MoReSi (P-62m, No. 189) by DFT-LDA -> heat of formation -0.26 eV atom⁻¹
ordered Sn0.2Ge0.8Se0.4Te0.6 (Cm, No. 8) by GGA-PBEsol -> heat of formation -0.18 eV atom⁻¹
ordered CaSe0.5Te0.5 (R-3m, No. 166) by r²SCAN -> heat of formation -2.10 eV atom⁻¹
CaPd2PGe (I4mm, No. 107) by r²SCAN -> heat of formation -0.84 eV atom⁻¹
KRhSe2 (P-3m1, No. 164) by OFR2 -> heat of formation -0.80 eV atom⁻¹
Cd3SSe2 (P3m1) by MACE-MPA-0 (machine-learned potential) -> heat of formation -0.64 eV atom⁻¹
ordered Sc0.8Al0.2N (Immm, No. 71) by PET-OMAD-S (machine-learned potential) -> heat of formation -1.89 eV atom⁻¹
V2C (P-31m, No. 162) by AM05 -> heat of formation -0.54 eV atom⁻¹; vs experimental value: V2C (phase not stated): formation enthalpy = -0.504 eV/atom (298 K)
La2BiAs (R-3m, No. 166) by HSE (remark: doubtful: it includes the strain energy of another functional's geometry) -> heat of formation -1.55 eV atom⁻¹
Pb3Sn3S4Se2 (P3m1, No. 156) by GGA-PBEsol -> heat of formation -0.51 eV atom⁻¹
HfZrSiP (R3m, No. 160) by r²SCAN -> heat of formation -0.98 eV atom⁻¹
CdSbCl (P21/m) by HSE06+D3(BJ) (remark: doubtful: it relaxed to a cell whose proportions differ from the given one's by over 8%) -> heat of formation -0.59 eV atom⁻¹
Pd4Al3 (Immm, No. 71) by r²SCAN+SOC -> heat of formation -0.74 eV atom⁻¹
PbGe2Si5 (I-42m, No. 121) by HSE -> heat of formation 0.15 eV atom⁻¹
MgCd2SSe2 (P3m1) by HSE (remark: doubtful: it includes the strain energy of another functional's geometry) -> heat of formation -0.87 eV atom⁻¹
CuLa2N2 (I4/mmm, No. 139) by GGA-PBEsol -> heat of formation -1.09 eV atom⁻¹
Al2TeSe4 (I4/m) by DFT-LDA -> heat of formation -0.63 eV atom⁻¹
CaMg2Hg2 (I4/mmm) by GGA-PBEsol -> heat of formation -0.38 eV atom⁻¹
Pb4SSe2Te (Cmmm) by DFT-LDA -> heat of formation -0.49 eV atom⁻¹
Pt8Cu (I4/mmm, No. 139) by DFT-LDA -> heat of formation -0.04 eV atom⁻¹
Ag2TeI4 (I4/m) by r²SCAN -> heat of formation -0.34 eV atom⁻¹
Mg4AgPt3Sb4 (P-43m, No. 215) by LAK -> heat of formation -0.62 eV atom⁻¹
Ga3P2As (Pmn21, No. 31) by GGA-PBEsol -> heat of formation -0.37 eV atom⁻¹
Sr2SnBi2 (Cmc21) by PET-OMat-S (machine-learned potential) -> heat of formation -0.60 eV atom⁻¹
AgMg2AlO4 (I-42m) by HSE -> heat of formation -2.32 eV atom⁻¹
TiMoNi (I4mm, No. 107) by AM05 -> heat of formation -0.13 eV atom⁻¹
La3TaO7 (C2221, No. 20) by r²SCAN+rVV10 (remark: doubtful) -> heat of formation -3.69 eV atom⁻¹
Ba4LiAg3P4 (Imm2) by MACE-MPA-0 (machine-learned potential) -> heat of formation -0.79 eV atom⁻¹
K2TeO4 (I-42m, No. 121) by DFT-LDA -> heat of formation -1.53 eV atom⁻¹
ordered K0.75Rb0.25Cl (Cmmm, No. 65) by DFT-LDA (remark: doubtful: it includes the strain energy of another functional's geometry) -> heat of formation -2.11 eV atom⁻¹
rock-salt AlP (Fm-3m) by r²SCAN+D3(BJ) -> heat of formation -0.40 eV atom⁻¹; vs experimental value: AlP (F-43m): formation enthalpy = -164.5 kJ/mol (298 K, relative to white phosphorus)
Sc2RuAl (Fm-3m) by HSE -> heat of formation -0.65 eV atom⁻¹